Calculated properties

HSE06 predicts that Ti6LiZn2Sn3 (C2/m) has an energy of formation of -0.27 eV/atom. LAK predicts that ordered Cd0.75Hg0.25S0.5Te0.5 (P3m1) (remark: doubtful: it includes the strain energy of another functional's geometry) has an energy of formation of -0.54 eV/atom. r2SCAN+D4 predicts that NaMg2AlTe4 (I-42m) has an energy of formation of -0.93 eV/atom. r2SCAN predicts that Nb2Si (I4/mcm) has an energy of formation of -0.63 eV/atom. optB86b-vdW gives Bi3SbSe3Te3 (R3m) (remark: doubtful: it includes the strain energy of another functional's geometry) an energy of formation of -0.28 eV/atom. TM gives Ba3SSe2 (Immm) an energy of formation of -2.18 eV/atom. HSE06 gives V2Pd (Fmmm) an energy of formation of -0.21 eV/atom. HSE06 predicts that tetragonal BaWO4 has an energy of formation of -2.69 eV/atom. In the lab, it shows a formation enthalpy of -407 kcal/mol (298 K). r2SCAN+SOC gives ordered Ta3Se0.5S0.5 (Pm-3) an energy of formation of 0.03 eV/atom. PBEsol predicts that Y2Sc2AlN5 (R-3m) has an energy of formation of -1.71 eV/atom. vdW-DF3-opt1 gives Au2SnS3 (Cc) an energy of formation of -0.16 eV/atom. r2SCAN predicts that ordered Hf0.5Zr0.5N (P6_3/mmc) has an energy of formation of -1.97 eV/atom. r2SCAN+D3(BJ)-ATM gives ordered Zr0.5Ti2.5O (Imm2) (remark: doubtful: the cells may differ in a second way, such as a distortion that only some of them made, so their differences needn't come from the stated change) an energy of formation of -1.55 eV/atom. PBEsol gives ordered In0.75Ga0.25Sb (Amm2) an energy of formation of -0.07 eV/atom. r2SCAN gives Ca4ZnCuO6 (C2/m) an energy of formation of -2.47 eV/atom. PET-OMAD-S (machine-learned potential) predicts that LuIn3GaN5 (R3m) has an energy of formation of -0.36 eV/atom.